DFT results

When Hf3Zr2MnGaSb2 [Amm2] is calculated with vdW-DF2, the formation enthalpy is -0.19 eV per atom. We ran GGA-PBEsol on As1 Ba4 F4 P3 Ru4 [I4mm, tetragonal] and found that its formation enthalpy is -1.99 eV per atom.